## thermal ALD of Co on Co(0001) from Co(tmeda)Cl2, then B2H6, doses: 10 Pa for 2 s then 100 Pa for 10 s, with 5 s purges, tmeda: tetramethylethylenediamine
a mean-field microkinetic model on rev-vdW-DF2 (worse than guessing on published processes) results
remark: this model missed its lab check; the model has no sink for the precursor's carbon, so any that stays limits growth; saturation is unsure, as dense layers rebuild the surface; no growth of Co, with solid B favoured; that may be false, as this functional puts deposition too far uphill; not yet steady; a gap in growth may be false, as a full layer can jam in the model
net Co deposition per ALD cycle at 400 °C: 0.14 atoms/nm²

## thermally activated (plasma-free) ALD of CoSi2 on CoSi2(110) exposing both Co and Si, half-cycles in the order CoCl2, SiH4, doses: 10 Pa for 2 s then 100 Pa for 10 s, with 5 s purges
a mean-field microkinetic model on RPBE//rev-vdW-DF2 (worse than guessing on published processes) results
remark: this model missed its lab check; growth may be false or begin too cold, as the functionals may put it too far downhill; growth from the precursor alone may be false; self-limited growth; the amount may depend on the film's assumed reach
net Co deposition per ALD cycle at 400 °C: 27 atoms/nm²
net Si deposition per ALD cycle at 400 °C: 55 atoms/nm²